DFT results

Compound; Symmetry; Theory; Remark; Energy of mixing from GeSi2N4 and ZrSi2N4 in the Imma structure [meV/atom]
ZrGeSi4N8; C2/m; PET-OMAD-S (machine-learned potential); doubtful: the cell and its end members may not have kept one structure; 36.30